Calculated properties

crystal; space group; method; volume per atom [Å^3/atom]
CuAgZnSiTe₄; I-4, tetragonal; r2SCAN+D4+SOC; 27.9
Pb₂Sn₂S₃Te; Cm, monoclinic; r2SCAN+rVV10; 27.2